ScSe₅ (Cmcm) | DFT-LDA (remark: doubtful: it includes the strain energy of another functional's geometry) | ΔHf -0.63 eV per atom
RhPtNi2 (P4mm) | mBEEF (remark: doubtful: it includes the strain energy of another functional's geometry) | ΔHf -0.02 eV per atom